* gaseous PbCl⁻, triplet, anion of: lead monochloride: ωB97X-D3(BJ) Pb-Cl distance 2.614 Å